| crystal | space group | theory | result |
|---|---|---|---|
| α-Y2TiO5 | - | the Bethe-Salpeter equation for an X-ray absorption spectrum (on r2SCAN's bands) | BSE-calculated cross-section σ at the first peak of the oxygen K-edge NEXAFS spectrum 2.16 Mb |
| AgPN2 | I-42d | DD-r2SCANH with spin-orbit coupling | offset of the lowest direct gap above the band gap computed with DD-r²SCANH 0.77 eV |